Computed values

compound  space group  theory  shortest Ti–Nb bond length [Å]  shortest Ti–In bond length [Å]
Ti$_{3}$NbIn$_{2}$  Cmmm  r2SCAN meta-GGA  2.76  2.86